First-principles data

SnSi$_2$ (Pm), point defect V$_\text{Sn}^{0}$ (site 1 of 4), 24-site supercell by DFT (r2SCAN) → largest displacement of a host atom 2.909 Å
Nb2MoSe6 (P-1), neutral Nb interstitial, 36-atom cell by r2SCAN+D3(BJ) → largest displacement of a host atom 0.277 Å
Ti$_2$Pd$_2$InSb (Fdd2), point defect Ti$_\text{i}^{0}$, 24-site supercell by DFT (r2SCAN) → largest displacement of a host atom 0.131 Å
NbCoTe2 (P3m1), neutral Nb-on-Te antisite (4-fold site), 36-atom cell by r2SCAN+rVV10 → largest displacement of a host atom 0.089 Å
cubic potassium hexabromoiridate(IV), point defect K$_\text{i}^{0}$, 36-site supercell by DFT (r2SCAN) → largest displacement of a host atom 1.460 Å
Pt$_7$Cu$_5$ (Pmm2), point defect H$_\text{i}^{0}$, 36-site supercell by DFT (r2SCAN) → largest displacement of a host atom 0.061 Å
KYO$_2$ (P6$_3$/mmc), point defect H$_\text{i}^{0}$, 32-site supercell by DFT-PBEsol → largest displacement of a host atom 0.170 Å
U2SbN2 (I4/mmm), neutral H interstitial, 25-atom cell by DFT-PBEsol → largest displacement of a host atom 0.060 Å
ordered Cd$_{0.25}$Zn$_{0.75}$S$_{0.5}$Te$_{0.5}$ (Cm), point defect Cd$_\text{i}^{0}$, 32-site supercell by DFT-PBEsol (remark: doubtful: the result may have an error that comes from the set-up or the analysis) → largest displacement of a host atom 2.424 Å
SrCaGa4O8 (Imm2), neutral Sr interstitial, 28-atom cell by hybrid DFT (HSE06) → largest displacement of a host atom 2.440 Å
Mg$_2$GeSi$_2$O$_8$ (C2/m), point defect V$_\text{O}^{0}$ (site 2 of 4), 26-site supercell by hybrid DFT (HSE06) → largest displacement of a host atom 0.807 Å
AgSe2O5 (P-1), neutral Cu interstitial, 32-atom cell by rVV10 → largest displacement of a host atom 2.399 Å